First-principles data

Compound & Space group & System & Functional & Remark & Result & experiment \\
\hline
sapphire (aluminum oxide) & - & palladium substituting for aluminum & HSE06 hybrid DFT & less sure for a partly filled d or f shell; the host's gap may be too narrow & transition level above valence band (+1/0) 2.91 eV; transition level below conduction band (+1/0) 5.20 eV; transition level above valence band (0/-1) 3.60 eV; transition level below conduction band (0/-1) 4.51 eV; transition level above valence band (-1/-2) 5.72 eV; transition level below conduction band (-1/-2) 2.39 eV & - \\
diamond-cubic germanium & - & substitutional selenium & r2SCAN with HSE06 band edges & an unsure finite-size correction; spin-orbit coupling matters here, and is left out; this method missed its lab check & transition level above valence band (+1/0) 0.52 eV; transition level below conduction band (+1/0) 0.24 eV & Ge (Fd-3m): defect level below the conduction band = 0.28 eV (for Se, 300 K, donor) \\
diamond cubic silicon & #227 & defect pair of substitutional antimony and a nitrogen interstitial, net spin 0 μB at charge +2 and 1 μB at charge +1 & HISS & this method missed its lab check & transition level above valence band (+2/+1) 0.32 eV; transition level below conduction band (+2/+1) 1.11 eV & - \\
substitutional N on the O site in amorphous Ga-Zn-O (Ga:Zn = 1:5) & - & at an O site originally bonded to Zn at 1.89 Å, Zn at 1.94 Å, Zn at 1.96 Å, Zn at 2.19 Å & HSE06 hybrid DFT & a learned potential made the glass; not checked against measurements, and a related check on crystals missed; one site in one model & transition level above valence band (+1/-1) 1.70 eV & - \\
baddeleyite (zirconium dioxide) & - & cobalt substituting for zirconium, net spin 4 μB at charge +1 and 5 μB at charge 0 & HSE06 hybrid DFT & the same atoms are lower as another defect; the spin is unsure; the host itself traps this carrier about as well & transition level above valence band (+1/0) 0.56 eV; transition level below conduction band (+1/0) 4.73 eV & - \\
substitutional defect Nb_S in an unsupported 2H-WS$_2$ sheet one monolayer thick & - & - & rev-vdW-DF2 & such values missed their lab check & transition level above valence band (+1/0) 0.68 eV; transition level below conduction band (+1/0) 1.18 eV; transition level relative to the vacuum level (+1/0) -5.25 eV; transition level above valence band (0/-1) 1.95 eV; transition level below conduction band (0/-1) -0.08 eV; transition level relative to the vacuum level (0/-1) -3.98 eV & - \\
substitutional defect Re_Pt in an unsupported 1T-PtSe$_2$ sheet one monolayer thick & - & - & dielectric-dependent range-separated hybrid r2SCAN & such values missed their lab check & transition level above valence band (+1/0) 0.34 eV; transition level below conduction band (+1/0) 2.13 eV; transition level relative to the vacuum level (+1/0) -6.10 eV; transition level above valence band (0/-1) 2.20 eV; transition level below conduction band (0/-1) 0.27 eV; transition level relative to the vacuum level (0/-1) -4.24 eV & - \\
wurtzite aluminum nitride & - & defect pair of gallium substituting for aluminum and a vacant nitrogen site, in its lowest form at each charge & r2SCAN meta-GGA & its two charges lie on unlike sites or axes; not checked against measurements & transition level above valence band (0/-1) 3.96 eV; pressure coefficient of the transition level's height above the valence band (0/-1) 8 meV/GPa; pressure coefficient of the transition level's depth below the conduction band (0/-1) 34 meV/GPa & - \\
cubic diamond (carbon) & - & substitutional aluminum, in its lowest form at each charge & r2SCAN meta-GGA & - & transition level above valence band (0/-1) 0.56 eV; pressure coefficient of the transition level's height above the valence band (0/-1) 0 meV/GPa; pressure coefficient of the transition level's depth below the conduction band (0/-1) 5 meV/GPa & - \\
interstitial Tl in a-SiCN:H with 39 at.% H & - & mean over cells' lowest sites & PBEsol on r2SCAN geometries & not checked against measurements; the glass is a bond-switching model; a charge between them is left out, as it didn't stay on the guest; inside a band & transition level above valence band (+3/+1) -0.57 eV & - \\
tetragonal perovskite BTO & - & boron substituting for barium & DD-RSH-CAM & the perfect host is probably unstable at 0 K; this method missed its lab check & transition level above valence band (+1/0) 3.67 eV; transition level below conduction band (+1/0) 0.69 eV & - \\
cubic Y2O3 & Ia-3 & Ni on Y's site, in its lowest form at each charge & r2SCAN meta-GGA & not checked against measurements & transition level above valence band (0/-1) 1.17 eV; pressure coefficient of the transition level's height above the valence band (0/-1) 38 meV/GPa; pressure coefficient of the transition level's depth below the conduction band (0/-1) -10 meV/GPa & - \\
2H-MoTe$_2$ (monolayer, free-standing), defect: CN_Te & - & - & dielectric-dependent range-separated hybrid r2SCAN & such values missed their lab check & transition level above valence band (+1/0) 1.06 eV; transition level below conduction band (+1/0) 0.85 eV; transition level relative to the vacuum level (+1/0) -4.34 eV; transition level above valence band (0/-1) 1.58 eV; transition level below conduction band (0/-1) 0.32 eV; transition level relative to the vacuum level (0/-1) -3.81 eV & - \\
vacancy of P beside a vacancy of P across the layer in free-standing monolayer phosphorene & - & - & r2SCAN+rVV10+SOC & such values missed their lab check & transition level above valence band (0/-1) 1.38 eV; transition level below conduction band (0/-1) -0.35 eV; transition level relative to the vacuum level (0/-1) -3.82 eV & - \\
beta-Si3N4 & P63/m & interstitial Pd & DD-RSH-CAM & a lower state may be missing; less sure for a partly filled d or f shell; this method missed its lab check & transition level above valence band (+2/+1) 0.90 eV; transition level below conduction band (+2/+1) 5.99 eV; transition level above valence band (+1/0) 2.62 eV; transition level below conduction band (+1/0) 4.26 eV; transition level above valence band (0/-2) 5.98 eV; transition level below conduction band (0/-2) 0.90 eV & - \\
hexagonal lanthana & - & vacant lanthanum site, net spin 1 μB at charge 0 and 0 μB at charge -1, in a metastable form at charge 0 & DD-r2SCAN & the same atoms are lower as another defect; the host itself traps this carrier about as well & transition level above valence band (0/-1) 1.23 eV; transition level below conduction band (0/-1) 4.81 eV & - \\
monoclinic Al$_7$BN$_8$ & #8 & hydrogen substituting for nitrogen, an ordered alloy, on the 2a site with 1 B + 3 Al neighbours at a mean 1.83 Å & DD-RSH-CAM & - & transition level above valence band (+2/0) 3.51 eV; transition level below conduction band (+2/0) 2.40 eV & - \\
zinc-blende SiGe & F-43m & interstitial F, an ordered alloy, net spin 0 μB at charge +1 and 1 μB at charge 0 & HISS & the same atoms are lower as another defect; one charge is never the lowest (negative U); this method missed its lab check & transition level above valence band (+1/0) 1.08 eV; transition level below conduction band (+1/0) 0.27 eV & - \\
zinc-blende gallium phosphide & #216 & tungsten substituting for gallium, in its lowest form at each charge & r2SCAN meta-GGA & not checked against measurements & transition level above valence band (+1/0) 0.82 eV; pressure coefficient of the transition level's height above the valence band (+1/0) -15 meV/GPa; pressure coefficient of the transition level's depth below the conduction band (+1/0) -5 meV/GPa & - \\
wurtzite gallium nitride & #186 & ruthenium interstitial, in its lowest form at each charge & r2SCAN meta-GGA & the spin is unsure; not checked against measurements & transition level above valence band (+2/0) 1.91 eV; pressure coefficient of the transition level's height above the valence band (+2/0) 22 meV/GPa; pressure coefficient of the transition level's depth below the conduction band (+2/0) 13 meV/GPa & - \\
CaF2 & Fm-3m & B on Ca's site & DD-RSH-CAM & a lower state may be missing; an unsure finite-size correction; the host's gap may be too wide; this method missed its lab check & transition level above valence band (-3/-5) 12.77 eV; transition level below conduction band (-3/-5) 0.57 eV & - \\
alpha-quartz silica & #154 & aluminum substituting for silicon & DD-RSH-CAM & a lower state may be missing; the host's gap may be too wide; this method missed its lab check & transition level above valence band (+3/+1) 1.10 eV; transition level below conduction band (+3/+1) 9.83 eV; transition level above valence band (+1/0) 2.29 eV; transition level below conduction band (+1/0) 8.63 eV; transition level above valence band (0/-1) 3.54 eV; transition level below conduction band (0/-1) 7.38 eV & - \\
(CH)_Te in free-standing monolayer GaTe & - & - & r2SCAN+rVV10 & such values missed their lab check & transition level above valence band (+1/0) -0.23 eV; transition level below conduction band (+1/0) 2.08 eV; transition level relative to the vacuum level (+1/0) -5.77 eV; transition level above valence band (0/-1) 0.43 eV; transition level below conduction band (0/-1) 1.42 eV; transition level relative to the vacuum level (0/-1) -5.11 eV & - \\
an extra In atom in organosilicate glass (SiCOH) with two methyl groups to three Si & - & mean over cells' lowest sites & HSE06 on r2SCAN geometries & not checked against measurements; the glass is a bond-switching model & transition level above valence band (+2/+1) 0.02 eV; transition level above valence band (+1/0) 5.17 eV & - \\
4H-silicon carbide & - & rhenium substituting for carbon, on the 2a site with 4 Si neighbours at a mean 1.89 Å & DD-RSH-CAM & spin-orbit coupling matters here, and is left out; less sure for a partly filled d or f shell; a charge may not be stable & transition level above valence band (+3/+2) 0.74 eV; transition level below conduction band (+3/+2) 2.59 eV; transition level above valence band (+2/+1) 0.88 eV; transition level below conduction band (+2/+1) 2.46 eV & - \\
an adatom of Cl on free-standing monolayer SnS (puckered) & - & - & r2SCAN+rVV10+SOC & one charge is never the lowest in HSE06 (negative U); such values missed their lab check & transition level above valence band (+1/0) 0.57 eV; transition level below conduction band (+1/0) 1.22 eV; transition level relative to the vacuum level (+1/0) -4.40 eV; transition level above valence band (0/-1) 0.64 eV; transition level below conduction band (0/-1) 1.14 eV; transition level relative to the vacuum level (0/-1) -4.32 eV & - \\
ScAl7N8 & Cm & interstitial Cl, an ordered alloy & DD-RSH-CAM & a lower state may be missing; not converged with the cell's size; the guest may have taken a host atom's site; this method missed its lab check & transition level above valence band (+3/+2) 1.41 eV; transition level below conduction band (+3/+2) 4.61 eV; transition level above valence band (+2/0) 2.83 eV; transition level below conduction band (+2/0) 3.18 eV & - \\
ZnInGaO4 & R3m & interstitial Au & DD-RSH-CAM & a lower state may be missing; the guest may have taken a host atom's site; spin-orbit coupling matters here, and is left out; less sure for a partly filled d or f shell; the host's gap may be too wide; this method missed its lab check & transition level above valence band (+3/+1) 1.93 eV; transition level below conduction band (+3/+1) 2.53 eV & - \\
ZB indium arsenide & - & strontium substituting for indium & DD-RSH-CAM & spin-orbit coupling matters here, and is left out; this method missed its lab check & transition level above valence band (0/-1) 0.29 eV; transition level below conduction band (0/-1) 0.24 eV & - \\
zinc-blende cadmium sulphide & - & chromium interstitial & r2SCAN with HSE06 band edges & a lower state may be missing; less sure for a partly filled d or f shell; a charge may not be stable; an unsure finite-size correction & transition level above valence band (+3/+2) 0.25 eV; transition level below conduction band (+3/+2) 1.86 eV & - \\
MgAl2O4 spinel & Fd-3m & B on O's site & r2SCAN with HSE06 band edges & the host's gap may be too narrow & transition level above valence band (0/-1) 5.47 eV; transition level below conduction band (0/-1) 1.71 eV; transition level above valence band (-1/-2) 6.28 eV; transition level below conduction band (-1/-2) 0.91 eV & - \\
monoclinic HfO2 & P21/c & Ag on Hf's site, net spin 0 μB at charge -1 and 1 μB at charge -2 & r2SCAN meta-GGA & this method missed its lab check & transition level above valence band (-1/-2) 1.57 eV; transition level below conduction band (-1/-2) 3.01 eV & - \\